compound	system	method	remark	smallest-magnitude principal value of the ⁸⁹Y hyperfine tensor [MHz]	intermediate-magnitude principal value of the ⁸⁹Y hyperfine tensor [MHz]	largest-magnitude principal value of the ⁸⁹Y hyperfine tensor [MHz]
cubic Y₂O₃	oxygen divacancy (V_O–V_O), charge -1, spin 1/2, about C2 symmetry, nucleus: Y with 4 O at 2.31 to 2.34 Å, with the most spin	hybrid DFT (HSE06)	hardly checked against measurements for such a metal; the orbital term is left out, and may be large; the isotropic part lacks core polarization	-15.1	-18.6	-29.6